Simulation summary

According to r²SCAN+rVV10, cubic MoRu2Al [Fm-3m, #225] (remark: without LO-TO splitting) has a maximum zone-center phonon frequency (no LO-TO splitting) of 323 cm^-1.
According to PET-OMat-S (machine-learned potential), Zr4PtZn [C2/m] (remark: without LO-TO splitting) has a maximum zone-center phonon frequency (no LO-TO splitting) of 213 cm^-1.